Q: What does HSE06 ΔSCF give for an O atom (bonded to 2 Zn at 2.03 to 2.08 Å and 2 In at 2.11 to 2.14 Å; 7.0 Å into the amorphous InGaZnO4 from the interface) in a stack of amorphous InGaZnO4 capped with amorphous Al2O3 (remark: atoms' shifts narrowly missed their lab check; one small model of the interface)?
A: The O 1s CLS vs. mean BE inside a-InGaZnO4 is -0.35 eV.

Q: What does LAK ΔSCF on r²SCAN geometries give for an O atom (of a hydroxyl; neighbours Ga at 1.95 Å (which has 5 O), Zn at 2.10 Å (4 O), Zn at 2.10 Å (5 O); H at 1.000 Å; 1.0 Å from the defect) at interstitial H (charge +1; as a hydroxyl; nearest metals Ga at 2.4 Å, Zn at 2.5 Å, Zn at 2.5 Å, Ga at 2.7 Å and Ga at 2.8 Å) in gallium zinc oxide (amorphous, 2 Ga per 1 Zn) (remark: a learned potential made the glass; without the cell's charged background, about 0.2 eV higher per unit of positive charge)?
A: The XPS chemical shift ΔEb of the O 1s level relative to its mean in the defect-free film is 1.74 eV.

Q: What does HSE06 ΔSCF give for an O atom (bonded to 2 Si at 1.61 Å with an angle of 123°; 3.5 Å from the defect's centre; 0.4 Å into the amorphous SiO2 from the interface) at a Si dangling bond (backed by three Si, a centre of the Pb family) (charge +1; 2.6 Å into the Si from the interface) in a stack of SiO2 on Si(110) (model 2) (remark: atoms' shifts narrowly missed their lab check; one small model of the interface)?
A: The ΔBE(O 1s) vs. the interior mean of defect-free amorphous SiO2 is -0.57 eV.

Q: What does r²SCAN ΔSCF on r²SCAN+rVV10 geometries give for an O atom (bonded to C and Si; one of 2 alike) of intact adsorbed Si(OEt)4 on hydroxylated (-111) face of monoclinic-phase HfO2 bearing 2.3 terminal and 2.3 bridging OH groups per square nanometer (adsorption density 0.76 nm⁻²) (remark: not checked against measurements)?
A: The O 1s XPS chemical shift with respect to gaseous tetraethyl orthosilicate (O bonded to C and Si) is -1.20 eV, the initial-state part of the O 1s shift (relative to O bonded to C and Si in gaseous Si(OEt)4) is -0.14 eV and the final-state (screening) part of the O 1s shift (relative to O bonded to C and Si in gaseous Si(OEt)4) is -1.06 eV.

Q: What does r²SCAN ΔSCF give for the point defect V_O in HfZrO4 (space group Pc) (polar orthorhombic phase, Hf and Zr in alternate (001) planes, charge 0, on the O site with 2 Hf at 2.12 to 2.24 Å and 2 Zr at 2.15 to 2.26 Å, atom: O with 2 Hf at 2.10 to 2.17 Å and 2 Zr at 2.17 to 2.33 Å, 2.4 Å from the defect) (remark: such values missed their lab check)?
A: The O 1s binding energy shift with respect to the corresponding site in the pristine bulk is 0.10 eV, the ΔEB(O 1s) relative to the perfect-crystal O site average is 0.32 eV, the O 1s initial-state CLS vs. the equivalent site in defect-free bulk is 0.19 eV and the ΔEB(O 1s) due to final-state effects (vs. the same site in the pristine host) is -0.09 eV.

Task: estimate the PBEsol ΔSCF on r²SCAN+rVV10 geometries result for an O atom (in ClMoO2; bonded to Mo) of the adsorbed product of the step MoO2Cl2 → MoO2Cl* + Cl* on clean β-Ga2O3(010) surface (adsorption density 0.73 nm⁻²) (remark: not checked against measurements; the surface is metastable, as it has a lower form; the product may have lower forms; less sure, as electrons probably drifted into a level that the hole pulls down).
Answer: O 1s XPS chemical shift referenced to the O atom bonded to Mo in the free MoO2Cl2 molecule -1.12 eV

Task: estimate the r²SCAN ΔSCF result for an O atom (neighbours Ga at 1.86 Å (which has 4 O), In at 2.25 Å (4 O), Zn at 2.25 Å (4 O), In at 2.29 Å (6 O); 2.45 Å from the defect) at an O vacancy (charge 0; the missing O was bonded to 1 In, 1 Ga and 1 Zn; nearest metals Ga at 1.5 Å, In at 1.7 Å, Zn at 2.0 Å, Ga at 3.1 Å and Zn at 3.5 Å) in amorphous InGaZnO_x (In/Ga/Zn molar ratio 2/1/1) (remark: not checked against measurements; a learned potential made the glass).
Answer: XPS chemical shift ΔEb of the O 1s level relative to its mean in the defect-free film 0.18 eV

Task: estimate the HSE06 ΔSCF on r²SCAN geometries result for a hydroxyl's O at interstitial H (charge -1; with two electrons trapped on metals) in amorphous InGaZnO_x (In/Ga/Zn molar ratio 10/1/1) (remark: a learned potential made the glass; without the cell's charged background, about 0.2 eV higher per unit of positive charge; most sites may ionize in a larger cell; some sites aren't minima in HSE06; most sites include a lasting rearrangement of the glass; most sites are probably less stable than at charge +1).
Answer: average O 1s binding energy shift of 17 sites with respect to the O average in the defect-free film 1.46 eV, minimum ΔEB(O 1s) over 17 sites, referenced to the mean for O in the defect-free film 0.40 eV, O 1s BE shift vs. the defect-free film's O mean (highest of 17 sites) 2.19 eV, O 1s XPS binding-energy shift from the element's average in the defect-free film (mean over the 4 sites 2-fold coordinated by In) 1.19 eV, relative O 1s binding energy (O mean in the defect-free film set to zero), mean across the 3 sites with 2 In + 1 Zn coordination 1.64 eV and O 1s XPS binding-energy shift from the element's average in the defect-free film (mean over the 7 sites 3-fold coordinated by In) 1.48 eV

Q: What does HSE06 ΔSCF give for an O atom (bonded to 4 Zn at 1.93 to 2.28 Å; 1.4 Å into the amorphous InGaZn4O7 from the interface) in a stack of amorphous Al2O3 on amorphous InGaZn4O7 (remark: atoms' shifts narrowly missed their lab check; one small model of the interface)?
A: The O 1s CLS vs. mean BE inside a-InGaZn4O7 is -0.48 eV.

Q: What does PBEsol ΔSCF on r²SCAN geometries give for the point defect P_O in sapphire (Al2O3) (charge -1, atom: O with 4 Al at 1.79 to 2.16 Å, 2.8 Å from the defect) (remark: such values missed their lab check)?
A: The O 1s XPS chemical shift relative to the defect-free host is -1.09 eV.

Q: What does LAK ΔSCF on r²SCAN geometries give for an O atom (of a hydroxyl; neighbours Zn at 1.97 Å (which has 4 O), Zn at 2.05 Å (4 O), Zn at 2.06 Å (4 O); H at 0.980 Å; 0.98 Å from the defect) at interstitial H (charge -1; as a hydroxyl; nearest metals Zn at 2.5 Å, Zn at 2.6 Å, Zn at 2.7 Å, Zn at 3.0 Å and Zn at 3.0 Å) in gallium zinc oxide (amorphous, 1 Ga per 5 Zn) (remark: a learned potential made the glass; it may ionize in a larger cell; metals trap two of the electrons, and in HSE06 such forms are almost never as stable as charge +1; without the cell's charged background, about 0.2 eV higher per unit of positive charge)?
A: The XPS chemical shift ΔEb of the O 1s level relative to its mean in the defect-free film is 1.62 eV.

Q: What does HSE06 ΔSCF on r²SCAN geometries give for an O atom (neighbours Ga at 1.82 Å (which has 4 O), Zn at 1.93 Å (4 O), Zn at 1.93 Å (4 O); 3.33 Å from the defect) at an O vacancy holding one H (charge +1; as H on metal; the missing O was bonded to 1 Ga and 3 Zn; nearest metals Ga at 1.8 Å, Zn at 1.9 Å, Zn at 2.4 Å, Zn at 3.0 Å and Zn at 3.2 Å) in amorphous Ga-Zn oxide (Ga:Zn = 1:2) (remark: not checked against measurements; a learned potential made the glass; without the cell's charged background, about 0.2 eV higher per unit of positive charge)?
A: The XPS chemical shift ΔEb of the O 1s level relative to its mean in the defect-free film is -0.19 eV.